First-principles data

Formula	System	Method	Remark	Result
wet-etch step in which H3PO4 in water breaks the Ga-P bond of the GaP cluster model Ga(OH)2(H2O)-PH2	2 additional explicit water molecules, 1 M etchant, pathway in which the metal first binds the incoming group	PBE0-D3(BJ)/SMD//B3LYP-D4	this method missed its lab check; the change with temperature is unreliable; the metal has fewer neighbors than in many solids, so may react far more easily than its film; the metal may hold too few waters; ωB97M-V's barriers on metals are below measured ones	log10 of the per-bond transition state theory rate in s⁻¹ at 80 °C in 1 M etchant 4.9; log10 of the per-bond transition state theory rate in s⁻¹ at 160 °C in 1 M etchant 6.3
breaking of the Ge–H bond in GeH3-H by aqueous NH2O⁻	microsolvated by 3 additional H2O, c(etchant) = 1 mol/L, direct path without an adduct	r2SCAN-D4/SMD//B3LYP-D4	this method missed its lab check; the change with temperature is unreliable; a lower path may exist; ωB97M-V's barriers for Ge and SiGe are far above those from measured etch rates	log10 of the per-bond transition state theory rate in s⁻¹ at 80 °C in 1 M etchant -6.3
solution-phase Si-Si bond oxidation of SiH2(SiH3)-SiH3 (Si cluster model, oxidizer: H2O2, solvent: water)	1 extra explicit H2O, etchant concentration 1 mol/L, multi-step oxidative route	ωB97M-V/C-PCM//B3LYP-D4	this method missed its lab check; the change with temperature is unreliable	log10 of the per-bond transition state theory rate in s⁻¹ at 80 °C in 1 M etchant -10.6
the aqueous cleavage of the B-O bond of B(OH)F-OSi(OH)3 (a cluster model of borosilicate glass) by HF with HCl	3 further explicit waters, etchant at 1 mol/L, its parts already together, associative path	PBE0-D3(BJ)/SMD//B3LYP-D4	this method missed its lab check; the change with temperature is unreliable; rough, as its top isn't a saddle	log10 k (Eyring, per bond, k in s⁻¹, 80 °C, 1 M preassociated etchant) 6.5
H2O2-induced oxidation in water of the In–As linkage in an In(OH)2(H2O)–AsH2 cluster representing InAs	4 additional explicit water molecules, 1 M etchant, stepwise oxidation	r2SCAN-D4/SMD//B3LYP-D4	this method missed its lab check; the change with temperature is unreliable; B3LYP-D4 and ωB97M-V disagree, so the saddle may be misplaced; the metal has fewer neighbors than in many solids, so may react far more easily than its film; the metal may hold too few waters; ωB97M-V's barriers on metals are below measured ones	log10 of the per-bond transition state theory rate in s⁻¹ at 80 °C in 1 M etchant 2.3
wet-chemical oxidation by aqueous HO2⁻ of the Si-H bond in SiH2(OH)-H	3 additional explicit water molecules, 1 M etchant, stepwise oxidation	LC-ωPBE-D3(BJ)/SMD//B3LYP-D4	this method missed its lab check; the change with temperature is unreliable	log10 of the per-bond transition state theory rate in s⁻¹ at 80 °C in 1 M etchant 0.2
the aqueous cleavage of the Ge-Ge bond of Ge(GeH3)2(OH)-GeH3 (a cluster model of germanium) by F⁻ with NH4⁺	3 further explicit waters, etchant at 1 mol/L, its parts already together, direct path with no adduct	ωB97M-V/C-PCM//B3LYP-D4	this method missed its lab check; the change with temperature is unreliable; ωB97M-V's barriers for Ge and SiGe are far above those from measured etch rates	log10 k (Eyring, per bond, k in s⁻¹, 80 °C, 1 M preassociated etchant) -7.9
Si-Si bond-breaking attack of HF2⁻(aq) on the Si(SiH3)(OH)2-SiH3 cluster model of silicon	1 additional explicit water molecule(s), etchant 1 mol/L, associative pathway	LC-ωPBE-D3(BJ)/SMD//B3LYP-D4	this method missed its lab check; the change with temperature is unreliable; with so few waters the barrier may be far off	log10 of the per-bond transition state theory rate in s⁻¹ at 80 °C in 1 M etchant 0.1